With r2SCAN-D4/SMD//B3LYP-D4, we obtain for the aqueous reaction H2O2 + Si(OH)3(Si(SiH3)3) → H2O + Si(OH)3(OSi(SiH3)3) (undissociated molecules at 1 mol/L in pure water, no explicit solvent) (remark: checked against only a few measurements) a Gibbs free energy of reaction at 25 °C of -496.7 kJ/mol.
Calculations on titanium-doped 4H-SiC (P6_3mc) containing 3.0×10²¹ cm⁻³ of substitutional Ti_Si (6.25% of that sublattice) (periodic supercell, dopant charge state q = 0, k site next to 4 C, undoped r2SCAN cell parameters, site point group 3m, SOC not included) with HSE06 on r2SCAN geometries (remark: this method missed its lab check; another form is close in energy, and other methods may prefer it; other states lie between the host-like edges) yield a calculated shift in bandgap energy from the undoped to the doped crystal (host-like band edges) of 0.095 eV.